aluminum adatom on graphene by transition-state theory on rev-vdW-DF2 with r2SCAN+rVV10's prefactor (remark: the same calculation in r2SCAN+rVV10 missed its lab check on barriers; only a scale, as the barrier is under 3 kT) -> adatom hop rate per path along the easy diffusion direction at 100 °C 1.2e+11 s⁻¹, adatom hop rate per path along the easy diffusion direction at 250 °C 2.8e+11 s⁻¹, adatom hop rate per path along the easy diffusion direction at 400 °C 4.5e+11 s⁻¹
isolated Al adatom on Pd(111) by transition-state theory on r2SCAN+rVV10 with PBEsol's prefactor (remark: this method missed its lab check on barriers; the slab's magnetism may be an artefact) -> adatom hop rate per path along the easy diffusion direction at 25 °C 4e+09 s⁻¹, adatom hop rate per path along the easy diffusion direction at 100 °C 1.6e+10 s⁻¹, adatom hop rate per path along the easy diffusion direction at 250 °C 8e+10 s⁻¹, adatom hop rate per path along the easy diffusion direction at 400 °C 1.9e+11 s⁻¹
single Ru adatom on Cu(100) with 0.25 ML Pt substituted into the top layer by transition-state theory on PBEsol with r2SCAN+rVV10's prefactor (remark: not checked against measurements; the adatom is metastable, as it's lower once it enters or rearranges the surface; the added element's arrangement is assumed) -> adatom hop rate per path along the easy diffusion direction at 25 °C 0.00032 s⁻¹, adatom hop rate per path along the easy diffusion direction at 100 °C 0.55 s⁻¹, adatom hop rate per path along the easy diffusion direction at 250 °C 2700 s⁻¹, adatom hop rate per path along the easy diffusion direction at 400 °C 290000 s⁻¹
a single Ru adatom on Rh(111) under 3% of biaxial compression by transition-state theory on PBEsol (remark: not checked against measurements; only a scale, as the barrier is under 3 kT) -> adatom hop rate per path along the easy diffusion direction at 400 °C 1.9e+11 s⁻¹